crystal, system, method, remark, result
OH-terminated amorphous HfO2 (6.7 OH nm⁻²), "reaction SnCl4 → SnCl3* + Cl*, 1.19 nm² cell", optB88-vdW//r²SCAN+rVV10, not checked against measurements; one patch of a glass that a learned potential made, "reaction energy with the products still adsorbed, referenced to the separated reactants -1.56 eV"
gas-phase reaction Hf(CH3)2Cp2 + SiF(OSiH3)3 → Hf(CH3)Cp2F + Si(CH3)(OSiH3)3, second reactant: a molecular model of a fluoride; surface modeled: silica, transition-state theory with Eckart tunneling on PW6B95-D3(BJ)//ωB97X-D3(BJ), not checked against measurements, log₁₀[k_∞(100 °C)/(cm³ molec⁻¹ s⁻¹)] -27.4; log₁₀[k_∞(200 °C)/(cm³ molec⁻¹ s⁻¹)] -25.3; log₁₀[k_∞(300 °C)/(cm³ molec⁻¹ s⁻¹)] -23.9; log₁₀[k_∞(400 °C)/(cm³ molec⁻¹ s⁻¹)] -22.9